DFT results

Cu5Zn2Al (I4/mmm); PET-MAD-S 1.6 (machine-learned potential); compression modulus: 121 GPa
ordered YAuSi0.5Ge0.5 (Cm); SCAN+rVV10 (remark: doubtful: the average over energy may be far from the value at the Fermi level itself, and can even change the other way); electronic density of states near the Fermi level (within about 0.4 eV): 0.352 states/eV per atom
HfRu2Ge (Fm-3m), Sb substituting for Ge, 1 in 8; HSE06; substitution energy: 1.39 eV
Rh3In4 (R-3m), (0001) surface, 14.5 Å film; HSE06; electronic density of states near the Fermi level (within about 0.2 eV): 0.396 states/eV per atom
Ti2Mo2S7Te (P3m1), neutral Mo-on-Ti antisite (6-fold site), 36-atom cell, from the pure elements; rVV10 (remark: doubtful: the cell isn't fully relaxed); E_f: 1.51 eV
BaRh6Ge4 (P-6m2), neutral Rh vacancy (5-fold site), 33-atom cell, from the pure elements; PBEsol; E_f: 1.94 eV
(11-20)-oriented Ag2Cu7 surface (P-31m), d_slab = 6.8 Å; PBEsol; work function: 4.59 eV
Mg2Pd3Pt (Cmmm), point defect Pt_Mg⁰, 36-atom supercell, referenced to the pure elements; HSE06 (remark: doubtful: it includes the strain energy of another functional's geometry); E_f: 1.48 eV
Rb2PdH4 (I4/mmm), Ba substituting for Rb, 1 in 8; r2SCAN; lattice parameter a: 5.991 Å; c-axis lattice parameter: 8.141 Å; average nearest-neighbor distance at the 8-coordinate dopant site: 2.822 Å; relative change in mean atomic volume: -1.925 %
La2Y2Ge2O (I4/mmm), B substituting for O, 1 in 5; r2SCAN; lattice parameter a: 4.634 Å; c-axis lattice parameter: 16.28 Å; average nearest-neighbor distance at the 4-coordinate dopant site: 2.381 Å; relative change in mean atomic volume: 2.214 %
(100)-oriented NiRb2Sb2 surface (Cmcm), d_slab = 14.7 Å; HSE06; calculated minimum direct band gap: 1.211 eV
F5H3Lu8O8 (R3m); SevenNet-l3i5 (machine-learned potential); formation energy from the elements: -3.29 eV per atom
(010)-oriented ordered Sn0.5Si0.5O2 surface (Cmmm), d_slab = 12.9 Å; rigid-ion Morse (force field); surface energy: 1.94 J/m^2
BaBr2F8 (I-4), point defect V_Ba⁰ (12-fold site), periodic cell with 44 atoms; rMS-RPBEl (remark: doubtful); total spin magnetic moment of the cell: 0.422 Bohr magnetons; largest on-site spin moment: 0.042 Bohr magnetons
LaRuRhAs2 (I-4m2), neutral H interstitial, 25-atom cell; r2SCAN; greatest distance moved by any host atom: 0.269 Å
ordered Ta0.5Nb0.5I3Br (C2); PBE0-1/3 (remark: doubtful: it includes the strain energy of another functional's geometry); energy of mixing ΔE_mix (reference states: TaI3Br and NbI3Br, both in space group C2/m): -4.001 meV per atom
Pd2Se3Tl (P-3m1), point defect Ir_Pd (6-fold site), 1 out of 12; PBEsol; substitution energy: 0.30 eV
BaNiO3 (P63mc), Ta substituting for Ba, 1 in 6; BLYP; total spin magnetic moment of the cell: 3 Bohr magnetons; largest on-site spin moment: 0.741 Bohr magnetons
hexagonal B2Mg, point defect Zr_Mg, 1 out of 24; BEEF-vdW; substitution energy: -2.25 eV
CaO3Zn2 (Immm); TM; calculated energy gap: 1.20 eV
BaSrS2O8 (P-3m1), V substituting for S, 1 in 6; HSE06; lattice parameter a: 5.488 Å; c-axis lattice parameter: 8.062 Å; average nearest-neighbor distance at the 4-coordinate dopant site: 1.694 Å; relative change in mean atomic volume: 2.456 %
Ga3PAsSb (Pmn21); HSE06; calculated widest gap in the density of states around E_F: 0.907 eV; calculated energy gap between occupied and unoccupied states: 0.907 eV
(10-10)-oriented Al3Ge2Mg3Pd surface (P-62m), d_slab = 11.7 Å; WC; electronic density of states near the Fermi level (within about 0.2 eV): 0.304 states/eV per atom
(100)-oriented PRuSr surface (P4/nmm), d_slab = 10.0 Å; r2SCAN; average nearest-neighbour interatomic distance: 2.588 Å; extent of the slab's atomic coordinates along the surface normal: 8.148 Å; shortest interatomic contact: 2.276 Å